Simulation summary

## bare amorphous InGaZnO4, Cl atom (bonded to Ta; Cl-Ta 2.26 Å; one of 2 alike) of intact adsorbed TaCl5, coverage 0.86 per nm²
r²SCAN ΔSCF on r²SCAN+rVV10 geometries results
remark: its lab check passed, but had no case like this; one small patch, and a learned potential made the glass; partly dissociated, with a bond stretched by over 18%; a bond of the surface opens
core-level Cl 2p3/2 binding energy (from the vacuum level of the adsorbate-free surface, calibrated to one measured line): 205.31 eV

## SiO2/Si(001) stack, added Cl atom (bonded to 1 Si at 2.03 Å; 2.7 Å into the amorphous SiO2 from the interface) at a Si dangling bond (backed by three O) with added Cl (charge 0; 2.9 Å into the amorphous SiO2 from the interface) in a stack
PBEsol ΔSCF on HSE06 geometries results
remark: atoms' shifts narrowly missed their lab check; one small model of the interface
core-level Cl 2p3/2 binding energy (from the valence band maximum of Si, calibrated to one measured line): 200.19 eV

## α-cristobalite SiO2(101) surface with 4.9 single silanol groups per nm², Cl atom (in Cl3HOTa; bonded to Ta; Cl-Ta 2.38 Å; one of 2 alike) of the adsorbed product of the step O-TaCl4* + H2O → O-TaCl3(OH)* + HCl (earlier: TaCl5 binds at O-H and loses Cl as HCl), at a coverage of 0.61/nm²
PBEsol ΔSCF on r²SCAN+rVV10 geometries results
remark: its lab check passed, but had no case like this; the product may have lower forms
core-level Cl 2p3/2 binding energy (from the vacuum level of the adsorbate-free surface, calibrated to one measured line): 204.76 eV

## beta-Si3N4 (0001) (clean surface), Cl atom (bonded to H, and to Si of the surface) of intact adsorbed HCl, at a coverage of 0.67/nm²
PBEsol ΔSCF on r²SCAN+rVV10 geometries results
remark: its lab check passed, but had no case like this; the surface is metastable, as it has a lower form; at best metastable, as a reacted form is lower
core-level Cl 2p3/2 binding energy (from the vacuum level of the adsorbate-free surface, calibrated to one measured line): 207.60 eV

## clean CoSi2(111) with the surface stacking sequence Si/Co/Si, Cl atom (in Cl3Zr; bonded to Zr) of reacted ZrCl4 (split into Cl3Zr (on Co and Si) and Cl (on Co and Si)), at a coverage of 0.91/nm²
r²SCAN ΔSCF on r²SCAN+rVV10 geometries results
remark: its lab check passed, but had no case like this; other products may be lower
core-level Cl 2p3/2 binding energy (from the Fermi level, calibrated to one measured line): 198.06 eV

## Si(100)-(2×1), with one OH and one H on each dimer, and every OH on the same side of the row, Cl atom (bonded to Si of the surface) of reacted BCl3 (split into BCl2HO (with OH from the slab, with no bond to the surface) and Cl (on Si)), coverage 0.85 per nm²
r²SCAN ΔSCF on r²SCAN+rVV10 geometries results
remark: its lab check passed, but had no case like this; other products may be lower
core-level Cl 2p3/2 binding energy (from the vacuum level of the adsorbate-free surface, calibrated to one measured line): 203.62 eV

## O-precovered Ru(0001) (0.25 ML, hcp sites, 2×2), Cl atom (bonded to 3 Ru of the surface) of reacted SiHCl3 (split into Cl2Si (on O and Ru), H (on Ru) and Cl (on Ru)), at a coverage of 0.99/nm²
PBEsol ΔSCF on r²SCAN+rVV10 geometries results
remark: its lab check passed, but had no case like this; other products may be lower
core-level Cl 2p3/2 binding energy (from the Fermi level, calibrated to one measured line): 198.80 eV

## bare Rh(111), Cl atom (bonded to 3 Rh of the surface) of adsorbed atomic Cl, coverage 1.01 per nm²
PBEsol ΔSCF on r²SCAN+rVV10 geometries results
core-level Cl 2p3/2 binding energy (from the Fermi level, calibrated to one measured line): 198.78 eV

## half-monolayer (2×1) phase of O in triply coordinated sites on Mo(110), Cl atom (in Cl3Hf; bonded to Hf) of reacted HfCl4 (split into Cl3Hf (on Mo and O) and Cl (on Mo)), at a coverage of 0.89/nm²
RPBE ΔSCF on r²SCAN+rVV10 geometries results
remark: its lab check passed, but had no case like this; other products may be lower
core-level Cl 2p3/2 binding energy (from the Fermi level, calibrated to one measured line): 199.17 eV

## hydroxylated monoclinic HfO2(-111) surface (2.3 terminal OH/nm², 2.3 bridging OH/nm²), Cl atom (bonded to Ti, and to Hf of the surface; one of 2 alike) of intact adsorbed TiCl4, at a coverage of 0.76/nm²
PBEsol ΔSCF on r²SCAN+rVV10 geometries results
remark: its lab check passed, but had no case like this; a bond of the surface opens
core-level Cl 2p3/2 binding energy (from the vacuum level of the adsorbate-free surface, calibrated to one measured line): 203.88 eV

## adsorbate-free Ir (111) facet, Cl atom (in BCl2; bonded to B, and to Ir of the surface) of reacted BCl3 (split into BCl2 (on Ir) and Cl (on Ir)), at a coverage of 0.98/nm²
r²SCAN ΔSCF on r²SCAN+rVV10 geometries results
remark: its lab check passed, but had no case like this; other products may be lower
core-level Cl 2p3/2 binding energy (from the Fermi level, calibrated to one measured line): 199.16 eV

## bare α-Al2O3(0001), Cl atom (bonded to Zr, and to Al of the surface; Cl-Zr 2.62 Å, Cl-surface Al 2.27 Å; one of 2 alike) of intact adsorbed ZrCl4, coverage 0.73 per nm²
r²SCAN ΔSCF on r²SCAN+rVV10 geometries results
remark: its lab check passed, but had no case like this
core-level Cl 2p3/2 binding energy (from the vacuum level of the adsorbate-free surface, calibrated to one measured line): 204.59 eV

## zinc-blende ZnS(110), with one H2S for each top Zn, a third of them split into SH and H, Cl atom (in ClMoO2; bonded to Mo) of the adsorbed product of the step S-H* + MoO2Cl2 → S-MoO2Cl* + HCl, at a coverage of 0.82/nm²
PBEsol ΔSCF on r²SCAN+rVV10 geometries results
remark: its lab check passed, but had no case like this; the surface is metastable, as it has a lower form; the product may have lower forms
core-level Cl 2p3/2 binding energy (from the vacuum level of the adsorbate-free surface, calibrated to one measured line): 204.15 eV

## adsorbate-free Al (111) facet, Cl atom (bonded to Ti, and to Al of the surface; one of 2 alike) of intact adsorbed TiCl4, at a coverage of 0.91/nm²
r²SCAN ΔSCF on r²SCAN+rVV10 geometries results
remark: its lab check passed, but had no case like this
core-level Cl 2p3/2 binding energy (from the Fermi level, calibrated to one measured line): 198.82 eV

## hydroxylated wurtzite ZnO(0001), with 5.6 bridging OH per nm², Cl atom (in AlCl2; bonded to Al) of the adsorbed product of the step O-H* + AlCl3 → O-AlCl2* + HCl, coverage 0.92 per nm²
r²SCAN ΔSCF on r²SCAN+rVV10 geometries results
remark: its lab check passed, but had no case like this; the slab has an unscreened polarization field; the slab's own field lowers the top's lines by roughly 0.2 eV against the substrate's; the product may have lower forms
core-level Cl 2p3/2 binding energy (from the vacuum level of the adsorbate-free surface, calibrated to one measured line): 202.45 eV

## clean NiSi(010) (Pnma setting, b the shortest axis), Cl atom (bonded to B, and to Si of the surface) of intact adsorbed BCl3, at a coverage of 0.89/nm²
PBEsol ΔSCF on r²SCAN+rVV10 geometries results
remark: its lab check passed, but had no case like this; the thin slab distorts; the surface is metastable, as it has a lower form; at best metastable, as a reacted form is lower
core-level Cl 2p3/2 binding energy (from the Fermi level, calibrated to one measured line): 199.46 eV

## TiN(111), with a full layer of O in the places of the next N, and H on one O in three, Cl atom (bonded to Ti of the surface) of adsorbed atomic Cl, coverage 1.08 per nm²
RPBE ΔSCF on r²SCAN+rVV10 geometries results
remark: its lab check passed, but had no case like this; an idealized termination; a bond of the surface opens; the hole is probably overscreened in this small cell
core-level Cl 2p3/2 binding energy (from the Fermi level, calibrated to one measured line): 199.30 eV

## pristine C54 TiSi2(001), Cl atom (bonded to Zr, and to Ti of the surface; Cl-Zr 2.51 Å, Cl-surface Ti 2.45 Å; one of 2 alike) of intact adsorbed ZrCl4, at a coverage of 0.64/nm²
RPBE ΔSCF on r²SCAN+rVV10 geometries results
remark: its lab check passed, but had no case like this; the thin slab distorts; the surface is metastable, as it has a lower form; partly dissociated, with a bond stretched by over 18%
core-level Cl 2p3/2 binding energy (from the Fermi level, calibrated to one measured line): 199.18 eV

## clean AlN(10-10), Cl atom (bonded to Zr, and to Al of the surface; one of 4 alike) of intact adsorbed ZrCl4, at a coverage of 1.08/nm²
PBEsol ΔSCF on r²SCAN+rVV10 geometries results
remark: its lab check passed, but had no case like this
core-level Cl 2p3/2 binding energy (from the vacuum level of the adsorbate-free surface, calibrated to one measured line): 204.40 eV